Compound	System	Theory	Remark	Result
amorphous In-Zn oxide (In:Zn = 2:1)	In atom (bonded to 7 O; to 6 O without the defect; 3.93 Å from the defect) at an O vacancy holding two H (charge 0; as two H on metals; the missing O was bonded to 4 In; nearest metals In at 2.1 Å, In at 2.2 Å, In at 2.7 Å, In at 3.0 Å and In at 3.5 Å)	r2SCAN meta-GGA	such values missed their lab check, which had only other elements; a learned potential made the glass; the structure isn't a minimum in HSE06	quadrupole coupling constant C_Q of ¹¹⁵In -171 MHz; η$_{Q}$ 0.09
crystalline InGaZnO$_{4}$ (R3m) at a substitutional Ce doping level of 3.1×10²¹/cm³ (Ga-site fraction 25%)	layered Ga/Zn ordering, periodically repeated neutral impurities, r2SCAN lattice of the pure host crystal, spin-orbit coupling not included	LAK on r²SCAN geometries	not checked against measurements; dopant states pin the Fermi level, so the carrier count is an estimate	valence-band shift ΔE$_{v}$ relative to the undoped crystal, aligned at the host cores -0.035 eV; VBM spectral weight 88 %; projection of the VBM state onto Ce 0.4 %; VBM exchange splitting ΔE$_{ex}$ (minority − majority) 0.005 eV; CBM energy of the doped crystal relative to the pristine CBM, after alignment at the host cores 0.089 eV; unfolded spectral weight of the conduction band minimum 59 %
non-crystalline InGaZnO$_{4}$	In atom (bonded to 5 O; 2.52 Å from the defect) at interstitial H (charge +1; as a hydroxyl; nearest metals In at 2.5 Å, Ga at 2.6 Å, Ga at 2.7 Å, Zn at 2.7 Å and In at 3.0 Å)	r2SCAN meta-GGA	such values missed their lab check, which had only other elements; a learned potential made the glass	quadrupole coupling constant C_Q of ¹¹⁵In 216 MHz; η$_{Q}$ 0.04
gaseous RhMe	name: methylrhodium	ωB97M-V//ωB97X-D3(BJ)	a ground state's spin is unsure	E(cation//cation) − E(cation//neutral) -0.09 eV; ΔE for anion relaxation from the neutral equilibrium structure 0.00 eV